Formula  Space group  Case  Method  Remark  Result
Cd4HgS2TeSe2  Cm  -  PET-OMAD-S (machine-learned potential)  -  bulk modulus K 51 GPa
titanium vanadium oxide TiVO3  R32  -  GGA-PBEsol  not the ground state  DOS near EF (about ±0.4 eV) 0.560 states/eV per atom; degree of spin polarisation around EF 32.91 %; largest atomic spin magnetic moment 1.203 μB
ruthenium palladium phosphide RuPdP  F-43m  (110)-oriented surface, 7.8 Å thick  SCAN+rVV10  doubtful: it includes the strain energy of another functional's geometry  surface formation energy 1.96 J/m²
NbVMn2  -  (110) film, about 10 Å thick  HSE  -  work function 4.68 eV
thorium iron silicide ThFe2Si2  I4/mmm  (100)-oriented surface, 4.0 Å thick  GGA-PBEsol  -  surface formation energy 2.23 J/m²
Sb4O7  P-1  -  TPSS  -  electron band mass 0.86 m_e
silver copper fluoride AgCuF6  R-3  (10-10)-oriented surface, 4.5 Å thick  vdW-DF-C09  -  calculated Eg 0.49 eV
LiCrSe2  R-3m  (11-20) surface, 7.3 Å film  PBEsol+U+SOC  -  total magnetic moment per atom 0.75 Bohr magnetons per atom
zirconium titanium nitride ZrTiN  C2/m  (001)-oriented surface, 9.9 Å thick  vdW-DF-C09  doubtful: it includes the strain energy of another functional's geometry  surface formation energy 2.23 J/m²
ordered Ga0.625Al0.375Sb  Cm  Sb_Ga^0 defect (site 3 of 5), supercell size: 48 atoms, reference: pure elements  r²SCAN  -  ΔEf 2.09 eV
PbSnO3 (lead metastannate)  C2/m  (100)-oriented surface, 12.5 Å thick  GGA-PBEsol  -  surface formation energy 0.34 J/m²
ScV4Al8  I4/mmm  Si substituting for Al (10-fold site), 1 in 16  HSE  -  DOS near EF (about ±0.4 eV) 0.359 states/eV per atom
RuB2 (ruthenium diboride)  -  (100)-oriented film, slab thickness of about 10 Å  r2SCAN+rVV10  -  DOS near EF (about ±0.2 eV) 0.260 states/eV per atom
Fe2PdNi  I4/mmm  (100) surface, 3.6 Å film  GGA-PBEsol  -  total magnetic moment per atom 1.78 Bohr magnetons per atom
LaRh4Ge2  P42/mnm  -  GGA-PBEsol  -  lowest q = 0 optical phonon frequency ν_opt (minus sign if imaginary) 73.83 1/cm
mercury tin sulfide HgSnS  P3m1  (11-20)-oriented surface, 5.9 Å thick  DFT-LDA  -  calculated Eg 1.33 eV